Task: estimate the HSE06 on r2SCAN+rVV10 geometries result for antipolar orthorhombic (Pbca) HfO2 with La on 6.25% of the cation sites and F on 3.12% of the anion sites (stress-free, one quasi-random Hf30La2O62F2 cell) (remark: not checked against measurements).
Answer: E_HOMO − E_HOMO(polar Pca2_1 phase), anion-aligned -0.01 eV and conduction-band offset relative to the polar Pca21 phase (anion-aligned) -0.20 eV

Task: estimate the HSE06 on r2SCAN+rVV10 geometries result for t-phase Hf0.5Zr0.5O2 (P42/nmc) with 6.25% Er (cation-site basis) and 1.56% compensating O vacancies (O-site basis) (0 GPa, Hf15Zr15Er2O63 quasirandom supercell, single configuration) (remark: not checked against measurements; 4f levels left out).
Answer: E_HOMO − E_HOMO(polar Pca2_1 phase), anion-aligned -0.10 eV and conduction-band offset relative to the polar Pca21 phase (anion-aligned) 0.80 eV

Task: estimate the HSE06 on r2SCAN+rVV10 geometries result for monoclinic (P21/c) ZrO2 with Gd on 12.5% and Ti on 6.25% of cation sites and compensating vacancies on 3.12% of O sites (0 GPa, Zr26Gd4Ti2O62 quasirandom supercell, single configuration) (remark: not checked against measurements; the polar phase is strongly distorted; 4f levels left out).
Answer: E_HOMO − E_HOMO(polar Pca2_1 phase), anion-aligned -0.03 eV and conduction-band offset relative to the polar Pca21 phase (anion-aligned) 0.01 eV

Task: estimate the HSE06 on r2SCAN+rVV10 geometries result for Al/F co-doped ZrO2 (antipolar o-phase, Pbca, 6.25% Al on cation sites, 3.12% F on anion sites) (0 GPa, Zr30Al2O62F2 quasirandom supercell, single configuration) (remark: not checked against measurements).
Answer: E_HOMO − E_HOMO(polar Pca2_1 phase), anion-aligned 0.08 eV and conduction-band offset relative to the polar Pca21 phase (anion-aligned) -0.20 eV